{"formula": "a-InGaZnO4 (cooling rate 270 K/ps)", "case": "O atom (bonded to 1 Ga and 3 Zn; to 1 Ga and 2 Zn without the defect; 3.93 Å from the defect) at an O vacancy holding two H (charge +2; as one H on metal and a hydroxyl; the missing O was bonded to 2 In and 1 Ga; nearest metals Ga at 1.8 Å, In at 2.4 Å, Zn at 2.9 Å, In at 3.0 Å and In at 3.7 Å)", "xc": "LAK on r2SCAN geometries", "remark": "such values missed their lab check; a learned potential made the glass", "¹⁷O quadrupole coupling constant (C_Q) [MHz]": -2.89}